Task: estimate the DFT (r2SCAN) result for Ba₃La₄S₉ (R3, #146) (remark: without LO-TO splitting).
Answer: highest optical phonon frequency at Γ 335 cm^-1

Task: estimate the hybrid DFT (HSE06) result for MgTi₂Cr (P4/mmm, #123).
Answer: E_form 0.28 eV per atom

Task: estimate the PET-OMAD-S (machine-learned potential) result for AlHfZn₄ (P6/mmm, #191).
Answer: compression modulus 95 GPa

Task: estimate the hybrid DFT (HSE06) result for InGa₂Al₃Sb₆ (P3m1, #156).
Answer: electron effective mass m* 0.07 m_e

Q: What does DFT (PBEsol) give for ordered Mg₀.₂Zn₀.₈Te₀.₈Se₀.₂ (I4̄, #82)?
A: The mean high-frequency relative permittivity is 8.052 and the static refractive index n(0) averaged over directions is 2.837.

Task: estimate the DFT (PBEsol) result for half-Heusler TaPtGa (remark: doubtful).
Answer: mean high-frequency relative permittivity 20.63 and static refractive index n(0) averaged over directions 4.542

Q: What does DFT (r2SCAN) give for ordered In₀.₆Ga₀.₄As₀.₈Sb₀.₂ (R3m, #160) (+1% biaxial strain parallel to (0001))?
A: The lattice parameter a is 4.303 angstrom, the unit-cell parameter c is 52.19 angstrom, the density is 5.390 g cm⁻³, the ⟨dNN⟩ is 2.567 angstrom, the minimum first-shell distance around As is 2.455 angstrom and the d_max from As to its first coordination shell is 2.651 angstrom.

Q: What does HISS+SOC give for Cd₃SSeTe (Cm, #8)?
A: The computed electronic band gap is 1.61 eV.